Zr9Sn3C8 [R-3m] | r²SCAN | total magnetic moment per atom: 0.00 μB per atom
Ce2ZrO6 [P-3m1] | r²SCAN | ρ_calc: 6.85 g cm⁻³ | signed distance to the hull of all other phases (positive above): 46 meV/atom | atomisation energy per atom: 7.09 eV/atom
LiPt3Cu [P3m1], (0001) surface | r²SCAN | surface formation energy: 0.78 J/m²
PdZn15Sn16As8P24 [P1] | r2SCANh | heat of formation: -0.26 eV/atom
Mg7Be8InS16 [P1] | DD-RSH-CAM with spin-orbit coupling | theoretical bandgap energy: 1.86 eV
Ba2IrAu2 [Cmcm], (150)-oriented surface | r²SCAN | work function φ: 2.45 eV
K2Pt3Sb3 [P63/mcm] | r2SCAN+rVV10 | mean atomic volume: 31.9 A^3/atom
MgTi2N3 [Immm] | r²SCAN | heat of formation: -1.70 eV/atom
ZrGeO3 [R-3] | r²SCAN | rigidity modulus: 20 GPa | E-modulus: 51 GPa
Pd8CuAg5Hg2 [C2/m] | r²SCAN | B_0: 141 GPa
SrCa2PSI [P3m1], (0001)-oriented surface | r²SCAN (remark: may be polar) | surface formation energy: 0.47 J/m²
Ti2FeHg [P4/nmm] | r²SCAN | rigidity modulus: 39 GPa | E-modulus: 103 GPa